r²SCAN+D3(BJ) run on monoclinic Ga2Ge2TeS (#10) (remark: doubtful: the cell and its end members may not have kept one structure) finished: excess enthalpy over a mechanical mixture of R-3m GaGeTe and R-3m GaGeS = 1.243 meV atom⁻¹
r²SCAN+D3(BJ) run on monoclinic Ga4Ge4Te3S (#6) finished: excess enthalpy over a mechanical mixture of R-3m GaGeTe and R-3m GaGeS = 8.355 meV atom⁻¹